Computed values

crystal; system; theory; remark; van der Waals gap between the facing atomic planes of layers 7 and 8 from the bottom [Å]
multilayer WS2 with 8 layers in the AbA-BcB-CaC-AbA-BcB-CaC-AbA-BcB configuration; sites lettered from the bottom, anions in capitals; optB86b-vdW; not checked against measurements; 3.068